Calculated properties

## CaLa2SnN [P2/m], sulfur substitutional on nitrogen (SN), 1-in-6 replacement
r2SCAN+D3(BJ)-ATM results
ΔE_sub: -0.2 eV